Compound  Space group  Functional  E_form [eV atom⁻¹]
rhombohedral Hf2CN  R-3m, No. 166  r2SCAN meta-GGA  -1.56